Calculated properties

P4Te3 in #166 was studied in HSE12, where its calculated energy band gap equals 0.00 eV.